DFT results

According to r2SCAN, Au3Rh2Y3 [P-62m, no. 189] has a ΔEf of -0.88 eV/atom.